First-principles data

## ScAl5As5Se in No. 1
DFT (LDA) results
remark: doubtful: it includes the strain energy of another functional's geometry
ΔHf: -0.49 eV per atom

## Sr3CoZnO6 in No. 167, spins ferromagnetic
DFT (PBEsol) results
ΔHf: -2.20 eV per atom

## Hf4AuHgC2 in No. 187
WC results
remark: doubtful: it includes the strain energy of another functional's geometry
ΔHf: -0.79 eV per atom

## NaRhBr6 in R-3
DFT (PBEsol) results
ΔHf: -0.66 eV per atom

## Cu5Fe in No. 65
DFT (PBEsol) results
ΔHf: 0.13 eV per atom

## GaAl5P4Sb2 in Cm
rSCAN results
remark: doubtful: it includes the strain energy of another functional's geometry
ΔHf: -0.50 eV per atom

## TiCoPtAl in No. 216
PET-OMat-S (machine-learned potential) results
ΔHf: -0.78 eV per atom

## Ga2Si4O11 in No. 2
r2SCAN+D3(BJ) results
ΔHf: -2.72 eV per atom

## TaCr2B4 in No. 71
MACE-MPA-0 (machine-learned potential) results
ΔHf: -0.57 eV per atom

## Co4Pd3Mn2 in No. 12
PET-OMat-S (machine-learned potential) results
ΔHf: 0.04 eV per atom

## Ga2Bi2S5 in No. 164
DFT (LDA) results
remark: doubtful: it includes the strain energy of another functional's geometry
ΔHf: -0.46 eV per atom

## Co8Cu in No. 139
DFT (PBEsol) results
ΔHf: 0.06 eV per atom

## Ag3Ni3Al in No. 160
vdW-DF2 results
remark: doubtful: it includes the strain energy of another functional's geometry
ΔHf: 0.12 eV per atom

## Sc3BP4 in No. 160
PET-MAD-S 1.6 (machine-learned potential) results
ΔHf: -0.63 eV per atom

## Sn2GeSe3 in C2/m, C2/m order
vdW-DF-cx results
remark: doubtful: it includes the strain energy of another functional's geometry
ΔHf: -0.42 eV per atom

## Pd2CuSn4 in C2/m
MACE-MPA-0 (machine-learned potential) results
ΔHf: -0.28 eV per atom